Calculations on IrP2 [P2_1/c] with r²SCAN yield a strong-absorption edge at α = 10 × 10⁴ cm⁻¹ of 2.011 eV, a 589 nm reflectivity of 42.33 %, an index of refraction n for 589 nm light of 4.643, a k (589 nm) of 0.604, an index of refraction n for 193 nm light of 2.143 and a k (193 nm) of 2.606. With HSE, we obtain for the (001) surface of RhAsP [P21/c] (8.2 Å film) a calculated E_gap of 0.00 eV. With r²SCAN, we obtain for HfTiPt3Ni3 [Fmmm] (remark: doubtful: the average over energy may be far from the value at the Fermi level itself, and can even change the other way) a density of states within about 0.4 eV of the Fermi energy of 0.459 states/eV per atom. With HISS, we obtain for the (11-20) surface of KGdS2 [R-3m] (film thickness 6.1 Å) a CBM depth below vacuum of 2.14 eV. Calculations on MgZnIn4Si2N8 [Amm2] with MS2 (remark: doubtful: it includes the strain energy of another functional's geometry) yield a mixing enthalpy with respect to I-42m MgIn2SiN4 and I-42m ZnIn2SiN4 of 0.396 meV per atom. With r²SCAN+D4, we obtain for a 2D slab of InGaS2 [P6_3mc] (2 layers thick) a calculated E_gap of 1.86 eV. Calculations on the Pd_Ru defect in VMnRuZn [F-43m] (1-in-8 replacement) with r²SCAN (remark: doubtful) yield a density of states within about 0.4 eV of the Fermi energy of 0.623 states/eV per atom, a near-E_F spin polarization of -32.53 %, a net spin magnetic moment per cell of 16.09 Bohr magnetons and a highest spin magnetic moment among all atomic sites of 3.473 Bohr magnetons. Calculations on MnPd4 [I4/m] with PET-OMat-S (machine-learned potential) (remark: not the ground state) yield a Hill shear modulus of 47.84 GPa, a VRH Young's modulus of 127.2 GPa, a c11 of 171.7 GPa, a c12 of 81.46 GPa, a c13 of 111.1 GPa and a c33 of 174.7 GPa. Calculations on the Zr_Ti defect in TiRhAs [Pnma] (Zr doping level: 25%) with rSCAN (remark: doubtful: the average over energy may be far from the value at the Fermi level itself, and can even change the other way) yield a density of states within about 0.4 eV of the Fermi energy of 0.390 states/eV per atom. With GGA-PBEsol, we obtain for the Ca_Ba defect in Ba2N2At [P-1] (1-in-12 replacement) a density of states within about 0.4 eV of the Fermi energy of 0.402 states/eV per atom. Calculations on V4W3Cr [P4/mmm] with OFR2 yield a density of states within about 0.2 eV of the Fermi energy of 0.908 states/eV per atom. With r²SCAN+rVV10, we obtain for the (001) surface of Sc2CoSiGe [C2/m] (film thickness 8.3 Å) a workfunction of 3.53 eV. Calculations on V substituting for Be (next to 4 Te) in Be2Hg2STe3 [Pmm2] (1 in 8) with HSE12 yield a calculated maximum bandgap in the neighbourhood of the Fermi energy of 1.221 eV, a calculated ε(lowest unoccupied) − ε(highest occupied) of 1.221 eV, a net spin magnetic moment per cell of 3 Bohr magnetons and a highest spin magnetic moment among all atomic sites of 2.676 Bohr magnetons. Calculations on the Ag_Cd defect in CdSnAsSb [Cc] (1-in-8 replacement) with HSE yield a substitution energy of 1.09 eV. With r²SCAN, we obtain for Au3Zn13 [Amm2] a lattice parameter a of 7.756 Å, a lattice parameter b of 7.753 Å and a c of 7.871 Å. With r²SCAN, we obtain for the In_Sn defect (next to 4 Ge) in Sn5Ge7Si4 [P3m1] (1-in-15 replacement) (remark: doubtful) a net spin magnetic moment per cell of 0.332 Bohr magnetons and a highest spin magnetic moment among all atomic sites of 0.024 Bohr magnetons. Calculations on Cu2ZrS3 [C2/m] with SevenNet-l3i5 (machine-learned potential) yield a bulk modulus K of 48 GPa. With r²SCAN, we obtain for the V_Mn^0 defect in FrMnF3 [Pm-3m] (30-atom simulation cell) a net spin magnetic moment per cell of 3 Bohr magnetons and a highest spin magnetic moment among all atomic sites of 4.357 Bohr magnetons. With PET-OMat-S (machine-learned potential), we obtain for Mg2Zn3Te5 [I-4m2] an average volume per atom of 31.5 Å³/atom. With PET-OMat-S (machine-learned potential), we obtain for Ga2Al2PSbAs2 [Pm] a formation energy from the elements of -0.34 eV per atom. Calculations on SrHBr2 [Pm] with r²SCAN yield an electron effective mass of 0.59 mₑ. With MGGAC, we obtain for the (110) surface of PtPdCu2 [Fm-3m] (film thickness 4.2 Å) a density of states within about 0.2 eV of the Fermi energy of 1.075 states/eV per atom. Calculations on BaSc2Ni9 [R-3m] with GGA-PBEsol yield a lattice parameter a of 4.900 Å and a c of 23.55 Å. With TM, we obtain for CaPt3PdB [P6/mmm] a density of states within about 0.4 eV of the Fermi energy of 0.445 states/eV per atom.